- ferroelectric LiTaO3 (#161): HSE06+BSE binding energy of the lowest zero-momentum exciton 0.677 eV, lowest bright exciton energy 4.892 eV, n(589 nm) with excitonic effects 2.234; vs lab value: refractive index = 2.176 (single crystal, n0)
- InGa3As4 (#221): DFT (r2SCAN) (remark: doubtful: the cell and its end members may not have kept one structure) energy of mixing ΔE_mix (reference states: InAs and GaAs, both in space group Fm-3m) 35.68 meV/atom
- AgNbSe3(100) surface (#63), 5.2 Å film: hybrid DFT (HSE06) theoretical VBM–CBM gap 0.00 eV
- V2Nb2C3Si (#156): optB88-vdW density of electronic states g(E) within roughly 0.4 eV on either side of the Fermi level 0.565 states/eV per atom